Simulation summary

Crystal	Symmetry	experimental value	Method	Remark	Result
Hf3Rh	Fm-3m	-	BEEF-vdW	-	formation energy from the elements -0.18 eV/atom
FrCsBaSrF6	F-43m	-	DFT-r2SCAN	doubtful	directional harmonic mean hole mass ⟨1/mh*⟩⁻¹ 1.503 m_0
rhombohedral S	-	S (native sulfur, Fddd): band gap = 2.6 eV (approximate)	HSE06+D3	-	calculated band gap 3.43 eV
HfNiSi2	Pmn2_1	-	DFT-r2SCAN	-	unit-cell parameter a 3.829 angstrom; b-axis lattice constant 5.665 angstrom; lattice constant c 5.130 angstrom; calculated density 8.754 g/cm^3; mean distance to the closest neighbouring atom 2.442 angstrom